First-principles data

## lone copper adatom at a B step on Cu(111) whose edge has titanium in every second site
DFT-PBEsol results
remark: the added element's arrangement is assumed
energy at the step's foot relative to the terrace: -0.764 eV

## a single Mo adatom at a close-packed step, with Zn in every second site of its edge, of Mo(110)
RPBE results
remark: the adatom is metastable, as it's lower once it enters or rearranges the surface; the added element's arrangement is assumed
energy at the step's foot relative to the terrace: -0.537 eV

## single Rh adatom at a close-packed step on vicinal Ir(100)
RPBE results
energy at the step's foot relative to the terrace: -0.275 eV

## a single Ru adatom at a B step (with a triangular microfacet), with Ag in every third site of its edge, of Ru(0001)
DFT-PBEsol results
remark: the adatom is metastable, as it's lower once it enters or rearranges the surface; functionals disagree on its spin; the added element's arrangement is assumed
energy at the step's foot relative to the terrace: -0.670 eV

## lone rhodium adatom at a B step on Rh(111) whose edge has ruthenium in every second site
DFT-PBEsol results
remark: the added element's arrangement is assumed
energy at the step's foot relative to the terrace: -1.161 eV

## single Mo adatom at a close-packed step on vicinal Ta(110)
r2SCAN+rVV10 results
remark: the program warned about an electronic state; the slab's magnetism may be an artefact
energy at the step's foot relative to the terrace: -1.233 eV

## single W adatom at a close-packed step on vicinal Ag(100)
RPBE results
remark: the adatom is metastable, as it's lower once it enters or rearranges the surface
energy at the step's foot relative to the terrace: -0.389 eV

## single Cu adatom at a close-packed step of fcc Co(100)
r2SCAN+rVV10 results
energy at the step's foot relative to the terrace: -0.666 eV